According to DFT (LDA), a (111)-oriented cubic K$_2$VBr$_6$ surface [#225] (17.6 Å thick film) (remark: doubtful: it includes the strain energy of another functional's geometry) has a surface formation energy of 0.1 J/m^2.
At the WC level, a (010)-oriented orthorhombic Ga surface [#63] (4.0 Å thick film) (remark: doubtful: it includes the strain energy of another functional's geometry) shows a surface formation energy of 0.8 J/m^2. Measurements on Ga (Cmce) find a mean surface energy of 0.77 J/m² (293 K).
According to PET-MAD-S 1.6+D3(BJ) (machine-learned potential), a (100)-oriented tetragonal CsNa$_2$TaS$_4$ surface [#121] (7.2 Å thick film) has a surface formation energy of 0.3 J/m^2.
According to MACE-MPA-0+D3(BJ) (machine-learned potential), a (100)-oriented tetragonal InAl$_2$NP$_2$ surface [#119] (5.6 Å thick film) has a surface formation energy of 1.1 J/m^2.
According to DFT-r2SCAN, the (100) surface of Ti2VGe2 [P4/mbm] (13.1 Å film) has a surface formation energy of 2.2 J/m^2.
At the r2SCAN+SOC level, the (001) surface of Ti4Pd [I4/mmm] (8.5 Å film) shows a surface formation energy of 1.7 J/m^2.
At the DFT-r2SCAN level, a (10-10)-oriented hexagonal Mg$_3$La$_3$PdIn$_2$ surface [#189] (6.6 Å thick film) shows a surface formation energy of 1.0 J/m^2.
According to DFT-r2SCAN, a (010)-oriented monoclinic PtCu$_2$Al surface [#12] (8.3 Å thick film) has a surface formation energy of 1.9 J/m^2.
According to DFT (LDA), a (001)-oriented orthorhombic MgNb$_2$S$_4$ surface [#58] (6.7 Å thick film) (remark: doubtful: it includes the strain energy of another functional's geometry) has a surface formation energy of 1.8 J/m^2.
According to PBEsol+D3(BJ), the (100) surface of Na2LiPSe4 [I-4] (3.6 Å film) (remark: doubtful: it includes the strain energy of another functional's geometry) has a surface formation energy of 0.5 J/m^2.
At the EAM (force field) level, a (10-10)-oriented trigonal Fe$_2$Co$_2$PtNi surface [#164] (10.5 Å thick film) shows a surface formation energy of 2.3 J/m^2.
According to TM, a (10-10)-oriented hexagonal Fr$_3$OI surface [#194] (14.1 Å thick film) (remark: doubtful: it includes the strain energy of another functional's geometry) has a surface formation energy of 0.1 J/m^2.
At the DFT-r2SCAN level, a (10-10)-oriented hexagonal Hf$_3$Pd$_2$In$_3$ surface [#189] (19.3 Å thick film) shows a surface formation energy of 1.7 J/m^2.
According to SevenNet-l3i5 (machine-learned potential), the (101) surface of Ba4SnF10 [I4/m] (10.3 Å film) has a surface formation energy of 0.4 J/m^2.
According to MACE-MPA-0 (machine-learned potential), a (10-10)-oriented hexagonal Ca$_3$PdGa$_3$Ge$_2$ surface [#189] (17.9 Å thick film) has a surface formation energy of 0.8 J/m^2.
At the SevenNet-l3i5 (machine-learned potential) level, the (110) surface of RhCoAl2 [Fm-3m] (16.4 Å film) shows a surface formation energy of 1.7 J/m^2.
According to DFT-r2SCAN, a (001)-oriented orthorhombic Na$_5$InO$_4$ surface [#59] (10.9 Å thick film) has a surface formation energy of 0.8 J/m^2.
At the vdW-DF2 level, a (101)-oriented tetragonal Cu$_2$O surface [#96] (3.5 Å thick film) (remark: doubtful: it includes the strain energy of another functional's geometry) shows a surface formation energy of 0.4 J/m^2.
According to DFT-r2SCAN, a (001)-oriented orthorhombic Pt$_2$Cu surface [#62] (12.2 Å thick film) has a surface formation energy of 1.8 J/m^2.
According to HISS, the (100) surface of In2PAs [Pmn21] (4.2 Å film) (remark: doubtful: it includes the strain energy of another functional's geometry) has a surface formation energy of 0.5 J/m^2.
According to DFT-PBEsol, a (110)-oriented pyrite-type RhO$_2$ surface (3.4 Å thick film) has a surface formation energy of 1.7 J/m^2.
At the HISS level, the (101) surface of Ru2CoAl3 [P4/mmm] (11.1 Å film) (remark: doubtful: it includes the strain energy of another functional's geometry) shows a surface formation energy of 2.9 J/m^2.
According to PET-OMat-S (machine-learned potential), a (100)-oriented orthorhombic Fe$_3$Ni surface [#71] (8.6 Å thick film) has a surface formation energy of 2.4 J/m^2.
According to DFT-r2SCAN, the (10-11) surface of Cr8Ru5 [R-3m] (7.9 Å film) has a surface formation energy of 3.1 J/m^2.
According to optB88-vdW, a (110)-oriented tetragonal HfTi$_4$C$_5$ surface [#139] (6.6 Å thick film) (remark: doubtful: it includes the strain energy of another functional's geometry) has a surface formation energy of 1.9 J/m^2.
According to GAM, a (010)-oriented monoclinic ZnWO$_4$ surface [#14] (4.7 Å thick film) (remark: doubtful: it includes the strain energy of another functional's geometry) has a surface formation energy of 0.1 J/m^2.
At the optB86b-vdW level, a (11-20)-oriented hexagonal IrB surface [#187] (7.5 Å thick film) (remark: doubtful: it includes the strain energy of another functional's geometry) shows a surface formation energy of 2.6 J/m^2.
At the WC level, a (11-20)-oriented trigonal HgGeSe surface [#156] (3.9 Å thick film) (remark: doubtful: it includes the strain energy of another functional's geometry) shows a surface formation energy of 0.3 J/m^2.
According to DFT-PBEsol, the (100) surface of AgZn2GaS4 [I-42m] (8.2 Å film) has a surface formation energy of 0.8 J/m^2.
According to DFT-HSE06, a (010)-oriented monoclinic Ti$_2$V$_2$C$_3$ surface [#12] (6.0 Å thick film) (remark: doubtful: it includes the strain energy of another functional's geometry) has a surface formation energy of 3.5 J/m^2.
According to DFT-HSE06, a (100)-oriented orthorhombic V$_4$Pd surface [#69] (9.2 Å thick film) (remark: doubtful: it includes the strain energy of another functional's geometry) has a surface formation energy of 2.5 J/m^2.
According to r2SCAN+rVV10, a (001)-oriented orthorhombic CrIr$_2$ surface [#63] (10.6 Å thick film) has a surface formation energy of 3.2 J/m^2.